Calculated properties

| Compound | Space group | Case | Functional | Remark | Result |
|---|---|---|---|---|---|
| amorphous Al2O3 with 7.2 OH/nm² | - | reaction MoCl5 → MoCl4* + Cl* at a full inhibitor layer of butylphosphonic acid (bound by BuPO3H2 + OH* → PC4H10O3* + H2O; 5.4 per nm²), 1.11 nm² cell, gas at 10 Pa | transition-state theory on rev-vdW-DF2//r2SCAN+rVV10 | not checked against measurements; from a constrained structure, not a true saddle; one patch of a glass that a learned potential made; the final products' energy is unknown; the reference layer relaxed to a lower form; the slab has a lower form; with estimated vibrations | log10 of the site-normalized net reaction rate in s⁻¹ at 250 °C, with competing channels neglected -92.5; log10 of the site-normalized net reaction rate in s⁻¹ at 400 °C, with competing channels neglected -72.4; log10 of the site-normalized net reaction rate in s⁻¹ at 550 °C, with competing channels neglected -59.7 |
| 4H-SiC | - | pair made of a F substitutional on C and a vacancy on the Si sublattice, 4H polytype, charge +2, spin 3/2, on the hexagonal site of Si and the quasi-cubic site of C, about Cs symmetry, nucleus: Si with 4 C at 1.85 to 1.90 Å, 1.85 Å from the atom with the most spin, mean of 2 alike, the lower in isotropic coupling's size of 2 such | HSE06 | a state with opposed spins is lower; not HSE06's ground state; the isotropic part lacks core polarization | A_iso(²⁹Si) 11.0 MHz; ²⁹Si dipolar hyperfine coupling T (A∥ = a_iso + 2T) 0.13 MHz |
| O(2×1)/Mo(110) with threefold-hollow adsorption at θ_O = 0.5 | - | surface Mo atom (bonded to O and 10 Mo, and to N of the adsorbate; 1.2 Å below the adsorbate-free surface's top heavy atom) beside adsorbed atomic N, coverage 0.89 per nm² | RPBE ΔSCF on r2SCAN+rVV10 geometries | - | Mo 3d5/2 core-level binding energy (CLBE, Fermi-level reference, aligned to one measured peak) 228.11 eV; Mo 3d5/2 binding energy shift relative to the substrate peak 0.21 eV |
| polar orthorhombic (Pca21) ZrO2 with Ca on 3.12% of the cation sites and compensating vacancies on 1.56% of the O sites | - | (001) film at -1% biaxial strain, one quasi-random Zr31CaO63 cell, uniform polarization reversal with the polar and spacer layers swapping roles | PBEsol | not checked against measurements | switching barrier Eb 42.8 meV per formula unit; energy of the switched state relative to the initial state, with the dopant sites unchanged 21.1 meV per formula unit; Ps along c (ΔP/2) 52.6 μC/cm2 |
| Re on Mo's site beside O on S's site in free-standing monolayer 2H-MoS2 | - | - | r2SCAN+rVV10 + SOC | such values missed their lab check | ε(1+/0) − Ev 1.15 eV; Ec − ε(1+/0) 0.57 eV; vacuum-aligned ε(+1/0) -4.97 eV |
| SiH3F* dissociation to SiH3* + F* on Ni-terminated δ-Ni2Si(100) (cell axes ordered b < a < c) | - | - | r2SCAN+rVV10//rev-vdW-DF2 | not checked against measurements | reaction energy with each species adsorbed separately 0.18 eV |
| monoclinic HfO2 | P2_1/c | Ti interstitial, charge +3, spin 1/2, about C1 symmetry, nucleus: Ti with 6 O at 1.89 to 2.67 Å and 2 Hf at 2.57 to 2.69 Å, part of the defect and with the most spin | PBEsol on HSE06 geometries | - | N↑ − N↓ in the atom's Voronoi cell 0.640 electrons |
| bare C54-TiSi2(001) | - | MoO2Cl2 adsorbed on a full inhibitor layer of trimethoxy(propyl)silane (bound by Si(nPr)(OMe)3 → SiC5H13O2* + CH3O*; 1.3 per nm²), less one molecule per cell,, 1.57 nm² cell | r2SCAN+rVV10 | not checked against measurements; the slab has a lower form | molecular ΔE_ads (negative for binding) -5.08 eV |
| reaction cyclo[C(CH3)N(CH3)SiHN(CH3)]* → SiHN(C(CH3)(NCH3))(CH3)* on Ir(111) | - | - | rev-vdW-DF2 | not checked against measurements | reaction energy with each species adsorbed separately 0.09 eV |
| pair of neutral H and I atoms in vacuum | - | lowest electronic state found, head-on collision, by centre-of-mass energy | scalar-relativistic r2SCAN | not checked against measurements | minimum internuclear distance at a collision energy of 1 eV 1.159 Å; minimum internuclear distance at a collision energy of 3 eV 1.098 Å; minimum internuclear distance at a collision energy of 10 eV 0.965 Å; minimum internuclear distance at a collision energy of 30 eV 0.781 Å; minimum internuclear distance at a collision energy of 100 eV 0.544 Å; minimum internuclear distance at a collision energy of 300 eV 0.3615 Å |
| a free-standing (100) film of 6 cation layers cut from polar orthorhombic (Pca21) ZrO2 | - | polar axis c, bare | r2SCAN+rVV10 | not checked against measurements | bulk-normalized polar displacement at the slab center (component along the bulk polarization) 78 %; magnitude of the cation off-centring relative to the anions, parallel to the surface, at the centre of the film 0.226 Å; mid-film cation–anion polar displacement (out-of-plane magnitude) 0.000 Å |
| pseudomorphic Mo on Mg(0001) | - | - | r2SCAN+rVV10 | this method missed its lab check on wetting | differential formation energy per atom of monolayer 1, unstrained bulk metal reference (wetting if negative) 2.72 eV; energy change per atom on transferring metal from its unstrained bulk to monolayer 2 -0.63 eV; energy change per atom on transferring metal from its unstrained bulk to monolayer 3 1.16 eV; Δγ for the first monolayer, bulk-metal reference 4.98 J/m2; mean adatom binding energy in the first ML, gas-phase atom reference (positive = bound) 3.27 eV; first-monolayer subsurface energy relative to the surface overlayer, per atom (negative if burial is favoured) -0.95 eV |
| PbTiO3 crystallized in a perovskite lattice | - | (001) film at +2% biaxial strain, space group Amm2, pseudocubic axes a ≤ b | r2SCAN+rVV10 | not checked against measurements | average Ti polar off-centering along a 0.222 Å; mean polar displacement Δ_Ti along b 0.222 Å; avg. Ti polar shift ∥ c 0.000 Å |
| disordered RuO2 layer on Ru(0001), with 3.8 OH per nm² (a model of ruthenium's native oxide) | - | inhibitor layer of aniline (bound by aniline + OH* → C6H6N* + H2O), 1.57 nm² cell | r2SCAN+rVV10 | this method missed its lab check on layers' densities and losses; one patch of a glass that a learned potential made; sensitive to the site | differential adsorption reaction energy per molecule, 0 → 0.6 molecules/nm² (negative = exothermic) -0.81 eV; differential adsorption reaction energy per molecule, 0.6 → 1.3 molecules/nm² (negative = exothermic) -0.86 eV; differential adsorption reaction energy per molecule, 1.3 → 1.9 molecules/nm² (negative = exothermic) -0.77 eV; differential adsorption reaction energy per molecule, 1.9 → 2.5 molecules/nm² (negative = exothermic) -0.43 eV |
| bare (100)-oriented silicon surface with asymmetric dimers in a primitive (2×2) pattern | - | In atom (bonded to Cl, and to 2 Si of the surface) of intact adsorbed InCl3, coverage 0.85 per nm² | r2SCAN+rVV10 | partly dissociated, with a bond stretched by over 18%; at best metastable, as a reacted form is lower | bond distance R(In–Cl) 2.34 Å; In–Si(surf) bond length 2.79 Å; height h above the top non-H atom of the adsorbate-free slab 1.8 Å |
| In-Ga-Zn oxide (amorphous, 1:1:4 metal atomic ratio) | - | O atom (bonded to 2 Ga and 1 Zn at 1.86 to 1.89 Å), defect-free, quenched sample 3 | r2SCAN | such values missed their lab check; a learned potential made the glass | oxygen-17 quadrupolar coupling C_Q 5.49 MHz; EFG tensor asymmetry 0.18 |
| amorphous SiBCN with 8 at.% H (Si28B24N54C8H10 model) | - | reaction Si-C + H2 → Si-H + H-C of one molecule with one Si-C bond, at one 1.96 Å bond picked as typical, with the attacked Si bonded to 3 N and 1 C, and the leaving C to 1 B and 3 Si at angles of 80°, 108° and 134° to the bond | r2SCAN+rVV10 | the glass is a bond-switching model; other bonds change too; this glass's gap and easiest reactions may be those of defects | ZPE correction to the TS energy (relative to the gas-phase molecule and the empty glass) 0.20 eV; reaction-energy zero-point correction ΔZPE (free gas and pristine glass as reference) 0.32 eV |
| reaction Al(CH3)2(Cp)* → Al(CH3)(Cp)* + CH3* on Al-terminated RuAl(100) | - | - | r2SCAN+rVV10//rev-vdW-DF2 | the same calculation in rev-vdW-DF2 missed its lab check | activation energy from the adsorbed reactant 0.79 eV; apparent activation barrier, referenced to the gas-phase reactant -0.80 eV |
| α-cristobalite SiO2(101) with 4.9 single silanols per nm² | - | band of the bend of OH bonded to Si (one mode per cell) at the reacting site after the step O-HfCl3* + H2S → O-HfCl2(SH)* + HCl (earlier: HfCl4 binds at O-H and loses Cl as HCl), 1.6 nm² cell | rev-vdW-DF2 | not checked against measurements; the product may have lower forms | integrated IR absorption intensity per cell, polarised along the surface normal 9.9 km/mol |
| low-density a-InGaZnO4 model with ρ = 4.75 g·cm⁻³ | - | Ga atom (bonded to 4 O; 3.37 Å from the defect) at interstitial H (charge -1; as H on metal; nearest metals In at 1.9 Å, Zn at 1.9 Å, In at 2.3 Å, Ga at 3.1 Å and In at 3.3 Å) | LAK on r2SCAN geometries | such values missed their lab check; a learned potential made the glass; usually not the lowest form at this charge; includes a lasting rearrangement of the glass | nuclear quadrupole coupling constant C_Q of ⁷¹Ga 18.8 MHz |
| the reaction (Cp)* → cyclo[CCHCHCHCH]* + H* on Rh(111) precovered with 3.0 I per nm² | - | 1.01 nm² cell | r2SCAN+rVV10//rev-vdW-DF2 | not checked against measurements; the slab's lower magnetic state isn't used | reaction energy with each species adsorbed separately 0.66 eV |
| polar orthorhombic (Pca21) ZrO2 with Ni on 6.25% of the cation sites and compensating vacancies on 3.12% of the O sites | - | stress-free, one quasi-random Zr30Ni2O62 cell, uniform polarization reversal through the tetragonal structure | r2SCAN+rVV10 | not checked against measurements | switching barrier Eb 19.5 meV per formula unit; energy of the switched state relative to the initial state, with the dopant sites unchanged 2.6 meV per formula unit; Ps along c (ΔP/2) 44.2 μC/cm2 |
| amorphous Si2N2O | - | reaction Si-N + NH3 → Si-NH2 + H-N of one molecule with one Si-N bond, at one 1.87 Å bond picked for a low product, with the attacked Si bonded to 1 O and 3 N, and the leaving N to 3 Si at angles of 89° and 153° to the bond, with the molecule beside it, before it reacts | r2SCAN+rVV10 | a learned potential made the glass | Si–N distance for the scissile bond (attacked to departing atom) 1.94 Å; distance from the molecule-derived N to the attacked Si site 1.94 Å; r(N_mol···H_transferred) 1.02 Å; distance of the transferred hydrogen atom from the leaving nitrogen atom 2.89 Å |
| CoSi2 | Fm-3m | vacancy-mediated migration of W, on Co's site, paired with a vacancy of Co | RPBE on r2SCAN geometries | not checked against measurements; an upper bound; a lower path may be missing; activation energies built on it missed their lab check | Em (3D) 2.25 eV; energy of the highest solute–vacancy exchange transition state above the lowest-energy solute–vacancy pair 1.26 eV |
| ZrSi2 | Cmcm | Zr_Si-V_Si pair | r2SCAN | not checked against measurements; a lower path may exist | migration volume along a 7.1 Å3; Vineyard attempt frequency along a 51 THz; modulus of the transition state's imaginary vibrational frequency for the jump along the a axis 4.0 THz |
| wurtzite AlN with Ca on 4.17% of the cation sites and Ta on 2.08% of the cation sites | - | stress-free, one quasi-random Al45Ca2TaN48 cell, lowest unconstrained path found for polarization reversal in 48 formula units | HSE06 on r2SCAN+rVV10 geometries | not checked against measurements | switching barrier Eb 82.1 meV per formula unit |
| the reaction SiCl3F* → SiCl3* + F* on Mo/Si-terminated tetragonal MoSi2(110) | - | - | harmonic transition-state theory on rev-vdW-DF2 | this method missed its lab check on barriers; only an estimate, as no saddle converged | log10 of the forward rate constant in s⁻¹ at 200 °C 2.5; log10 of the forward rate constant in s⁻¹ at 300 °C 4.3; log10 of the forward rate constant in s⁻¹ at 400 °C 5.6; log10 kb (s⁻¹ per site, unit coverages) at 300 °C 7.2; log10 γ at 300 °C, γ = reaction probability per gas-surface collision 0.0 |
| gas-phase dissociation GeCl3(acac)⁻ → GeCl2(acac) + Cl⁻ | - | acac: acetylacetonato | ωB97M-V//ωB97X-D3(BJ) | not checked against measurements | energy change on dissociation at 0 K 1.27 eV |
| one Co atom on a perfect GaS monolayer without a substrate | - | - | RPBE on r2SCAN+rVV10 geometries | not checked against measurements; a trap on the path costs more to leave | penetration barrier through the sheet from the landing site 0.48 eV |
| CF3⁺ + In + 2e⁻ fragmentation channel of gas-phase In(CF3) under electron ionization | - | - | r2SCAN-D4//ωB97X-D3(BJ) | not checked against measurements | reaction threshold energy from thermochemistry at 0 K 11.37 eV |
| gaseous ZrO⁺ | - | doublet, cation of: zirconium monoxide | ωB97X-D3(BJ) | - | E_ZPE 0.066 eV; vibrational wavenumber in the harmonic approximation 1066 cm⁻¹ |
| neutral loss of C2H4 on electron ionization of gaseous Ni(C2H4)(CO)3 (products: Ni(CO)3⁺ + C2H4 + 2 e⁻) | - | - | B2GP-PLYP-D3(BJ)//ωB97X-D3(BJ) | not checked against measurements; the double hybrid and the other functionals disagree | reaction threshold energy from thermochemistry at 0 K 10.67 eV |